the conversion of adsorbed CH3OH to adsorbed CH3O plus adsorbed hydrogen on Ir(111) covered beforehand by 1.9 hfac per nm² (1.61 nm² cell, hfac: hexafluoroacetylacetonate) was studied in r2SCAN+rVV10//rev-vdW-DF2 (remark: the same calculation in rev-vdW-DF2 missed its lab check on clean surfaces' barriers; the barrier may be too high, as the path starts above the reactants' lowest state), where its activation barrier from the adsorbed reactant equals 1.11 eV and its reverse activation barrier from the separately adsorbed products equals 0.71 eV.